Calculated properties

Cs2BeZrSe4 (cesium beryllium zirconium selenide) (Fddd) by r²SCAN+rVV10 -> shortest Be–Se bond length 2.31 angstrom, shortest Zr–Se bond length 2.50 angstrom, shortest Cs–Se bond length 3.63 angstrom
TaNaSb2O8 (Cmmm) by DFT-r2SCAN -> CBM effective mass 0.37 m_0
Li3ScF6 (lithium scandium fluoride) (P-3c1) by r²SCAN shifted to the HSE06 gap -> real part of the refractive index at 589 nm with the electric field perpendicular to c 1.45, nc(589 nm) 1.43
intermetallic NbRu3Al2 (P4/mmm) by DFT-r2SCAN -> interband contribution to ε2 at 3 eV 23, interband contribution to ε2 at 5 eV 14
Ba2Mn2O5 (barium manganese oxide) (Imma) by DFT-HSE06 -> calculated Eg 0.00 eV
Rb2NaZnF6 (rubidium sodium zinc fluoride) (Fm-3m) by DFT-r2SCAN -> L* (CIELAB colour) 36, a* coordinate in CIELAB color space 1, CIELAB b* -32, chroma in the CIE L*a*b* colour space 32
TaNiTe2 (Pmna) by r²SCAN+rVV10 -> DOS at the Fermi level 0.41 per eV per atom
C10H14CrN2NaO8 (C2/c) by r²SCAN+rVV10 -> electric field gradient (EFG) Vzz at sodium nuclei -0.96 ×10²¹ V/m², electric field gradient asymmetry η at the sodium nucleus 0.95, magnitude of the Na quadrupole coupling constant 2.42 MHz, frequency of the uppermost Na NQR line 1.38 MHz, electric field gradient (EFG) Vzz at chromium nuclei 2.22 ×10²¹ V/m², electric field gradient asymmetry η at the chromium nucleus 0.75
In2Mo15Se19 (R-3c) by DFT-r2SCAN -> formation energy from the elements -0.58 eV atom⁻¹
intermetallic Cr2Ni6Rh (Fmmm) by DFT-r2SCAN -> ωp 2.95 eV, square root of the mean-square Fermi velocity 1.93 ×10⁵ m/s, resistivity–mean free path product (ρλ) 12.5 ×10⁻¹⁶ Ω m², lowest plasma frequency ωp 2.70 eV, maximum plasma energy ħω_p 3.10 eV, ρλ product along the best axis 11.8 ×10⁻¹⁶ Ω m²
ScRbSiSe4 (P21/m) by r²SCAN+rVV10 -> mean Bader effective charge QB of Rb 0.83 e, mean Bader effective charge QB of Sc 1.82 e, mean Bader effective charge QB of Si 2.29 e, mean Bader effective charge QB of Se -1.23 e
PbCo2SbO6 (R3) by r²SCAN+U -> lead 6s occupation number per atom 1.9, Pb 6s-band center vs. VBM (occupied states) -5.80 eV, lead 6p occupation number per atom 0.8, Pb 6p-band center vs. VBM (occupied states) -3.58 eV, cobalt 3d occupation number per atom 7.2, Co 3d-band center vs. VBM (occupied states) -2.33 eV
CsEuB3H12 (P21212) by DFT-r2SCAN -> formation energy from the elements -0.45 eV atom⁻¹
Pr7C3I10 (P-1) by r²SCAN+rVV10 -> mean atoms-in-molecules (AIM) basin volume for Pr 22.2 Å3, mean atoms-in-molecules (AIM) basin volume for C 16.2 Å3, mean atoms-in-molecules (AIM) basin volume for I 47.0 Å3
VAs (vanadium arsenide) (P-6m2) by DFT-r2SCAN -> DOS at the Fermi level 0.30 per eV per atom
Cu2SiSe3 (Imm2) by DFT-r2SCAN -> electric field gradient (EFG) Vzz at copper nuclei 1.68 ×10²¹ V/m², electric field gradient asymmetry η at the copper nucleus 0.14, magnitude of the Cu quadrupole coupling constant 8.95 MHz, frequency of the uppermost Cu NQR line 4.49 MHz, electric field gradient (EFG) Vzz at silicon nuclei -3.26 ×10²¹ V/m², electric field gradient asymmetry η at the silicon nucleus 0.51
intermetallic CaRhIrGa2 (P4/nmm) by DFT-r2SCAN -> calculated Eg 0.00 eV
RhPtSn4 (P4/mmm) by DFT-r2SCAN -> modulus of rigidity 36.7 GPa, Young modulus 99.1 GPa, Poisson's ratio σ 0.35, density 9.78 g/cm3, modulus of hydrostatic compression 110 GPa, universal anisotropy index A^U 0.01
intermetallic La8CoIr2 (C2/m) by DFT-r2SCAN -> iridium 5d occupation number per atom 7.9, band center ε_5d − EF of occupied Ir states -2.94 eV
NiMgGeO4 (Imma) by r²SCAN+U -> hull distance 0.0 meV atom⁻¹, density 5.21 g/cm3
Ce(AsO4)F (Pnma) by DFT-r2SCAN -> valence-band separation Ev1 − Ev2 0.10 eV
ZrAu6Al (C2/m) by DFT-r2SCAN -> optical reflectivity R at 450 nm 56 %, optical reflectivity R at 550 nm 57 %, optical reflectivity R at 633 nm 62 %, optical reflectivity R at 650 nm 63 %
Zn3Fe2Al4O12 (C2/m) by r²SCAN+U -> hole mass along the b-axis 5.0 m_0, hole mass mh at 11 degrees from [10−1] 10 m_0
intermetallic CaIrGa (Imma) by DFT-r2SCAN -> interband contribution to ε2 at 0.5 eV 62, interband contribution to ε2 at 0.75 eV 42, interband contribution to ε2 at 1 eV 24, interband contribution to ε2 at 1.25 eV 15, interband contribution to ε2 at 1.5 eV 14, interband contribution to ε2 at 2 eV 12